Simulation summary

The (010) surface of Li2AgBr3 (space group C2/m) (18.0 Å film) was studied in PBE+D3(BJ) (remark: doubtful: it includes the strain energy of another functional's geometry), where its surface energy γ equals 0.42 J/m².

Within MACE-MPA-0 (machine-learned potential), the (11-20) InGaTe2 surface (space group R-3m) (4.3 Å thin film) is found to have a surface energy γ of 0.12 J/m².

the (111) cubic Rb2S surface (18.1 Å thin film) was studied in PET-OMat-S (machine-learned potential), where its surface energy γ equals 0.14 J/m².

Within PBEsol, the (11-20) hexagonal MoP surface (6.4 Å thin film) is found to have a surface energy γ of 2.65 J/m².

the (100) YSc2InN4 surface (space group I-4m2) (9.3 Å thin film) was studied in revTPSS (remark: doubtful: it includes the strain energy of another functional's geometry), where its surface energy γ equals 1.04 J/m².

the (010) ZrGeO4 surface (space group Cmmm) (16.9 Å thin film) was studied in rigid-ion Morse (force field), where its surface energy γ equals 2.16 J/m².

the (010) MgSiAs2 surface (space group Pna21) (4.2 Å thin film) was studied in PBE, where its surface energy γ equals 0.48 J/m².

the (010) Rh2Sn surface (space group Pnma) (6.3 Å thin film) was studied in r2SCAN (remark: doubtful: it includes the strain energy of another functional's geometry), where its surface energy γ equals 1.67 J/m².

Within SevenNet-l3i5+D3(BJ) (machine-learned potential), the (100) surface of KAlF4 (space group I-4m2) (11.0 Å film) is found to have a surface energy γ of 0.30 J/m².

the (110) antifluorite K2PtCl6 surface (13.7 Å thin film) was studied in PET-OMat-S (machine-learned potential), where its surface energy γ equals 0.08 J/m².

Within SevenNet-l3i5 (machine-learned potential), the (100) surface of Ti3MoN2 (space group Imm2) (4.1 Å film) is found to have a surface energy γ of 1.64 J/m².

Within WC, the (100) MgZn2O3 surface (space group Cmc21) (4.9 Å thin film) (remark: doubtful: it includes the strain energy of another functional's geometry) is found to have a surface energy γ of 1.32 J/m².

The (10-10) surface of wurtzite ZnO (space group P63mc) (11.2 Å film) was studied in LDA (remark: doubtful: it includes the strain energy of another functional's geometry), where its surface energy γ equals 1.11 J/m².

the (010) IrPtSi2 surface (space group P21/m) (5.3 Å thin film) was studied in PBEsol, where its surface energy γ equals 2.12 J/m².

Within PET-OMAD-S (machine-learned potential), the (001) CoNiSi2 surface (space group P21) (4.4 Å thin film) is found to have a surface energy γ of 1.50 J/m².

Within PBEsol, the (001) surface of Fe2As (space group P4/nmm) (5.8 Å film) is found to have a surface energy γ of 1.02 J/m².

Within PET-OMAD-S (machine-learned potential), the (100) Li3In surface (space group I4/mmm) (8.4 Å thin film) is found to have a surface energy γ of 0.59 J/m².

Within PBEsol, the (11-20) TiMoC surface (space group P3m1) (6.0 Å thin film) is found to have a surface energy γ of 3.34 J/m².

the (001) ZrTiO4 surface (space group I41/a) (7.8 Å thin film) was studied in PBEsol, where its surface energy γ equals 1.05 J/m².

Within PW91, the (010) In2Ga2AlAs5 surface (space group Cm) (8.2 Å thin film) (remark: doubtful: it includes the strain energy of another functional's geometry) is found to have a surface energy γ of 0.56 J/m².

The (010) surface of GeSc2Se2Te2 (space group Imm2) (8.5 Å film) was studied in PBE (remark: doubtful: it includes the strain energy of another functional's geometry), where its surface energy γ equals 0.28 J/m².

the (10-10) ZrN surface (space group P63/mmc) (8.2 Å thin film) was studied in rVV10 (remark: doubtful: it includes the strain energy of another functional's geometry), where its surface energy γ equals 2.27 J/m².

the (100) MgNi2P surface (space group Pnma) (12.8 Å thin film) was studied in MACE-MPA-0 (machine-learned potential), where its surface energy γ equals 1.51 J/m².

Within PBE, the (100) Si5C surface (space group Imm2) (3.5 Å thin film) (remark: doubtful: it includes the strain energy of another functional's geometry) is found to have a surface energy γ of 0.97 J/m².

the (100) Ta2AsP surface (space group Imm2) (10.1 Å thin film) was studied in r2SCAN, where its surface energy γ equals 2.53 J/m².

the (001) Ir2SbAsS2 surface (space group P21) (5.9 Å thin film) was studied in PBE (remark: doubtful: it includes the strain energy of another functional's geometry), where its surface energy γ equals 1.05 J/m².

Within PET-OMAD-S (machine-learned potential), the (11-20) Ca2SbCl surface (space group P3m1) (9.2 Å thin film) is found to have a surface energy γ of 0.47 J/m².

the (111) Au surface (14.5 Å thin film) was studied in PET-OMAD-S (machine-learned potential), where its surface energy γ equals 0.95 J/m². Measurements on Au (Fm-3m) find a mean surface energy of 1.39 J/m² (at melting point).

Within optB86b-vdW, the (001) Ir surface (3.8 Å thin film) (remark: doubtful: it includes the strain energy of another functional's geometry) is found to have a surface energy γ of 3.30 J/m².

the (100) tetragonal CsO2 surface (4.5 Å thin film) was studied in PBE, where its surface energy γ equals 0.17 J/m².

Within PET-OMat-S (machine-learned potential), the (11-20) surface of BaZrPI (space group R3m) (4.1 Å film) is found to have a surface energy γ of 0.50 J/m².

the (001) Pd surface (11.7 Å thin film) was studied in r2SCAN, where its surface energy γ equals 1.72 J/m². When Pd (fcc, Fm-3m) is measured, the mean surface energy is 2.1 J/m².